compound; system; method; r(Cl-Ge), bond formed, in the product geometry [Å]
clean Ge(100)-p(2×2) with buckled dimers; "reaction MoO2Cl* → MoO2* + Cl* (further dissociation; following MoO2Cl2 → MoO2Cl* + Cl*; the grafted Mo is bonded to three Ge of the surface), cell cross-section 1.28 nm² parallel to the surface"; r²SCAN+rVV10; 2.17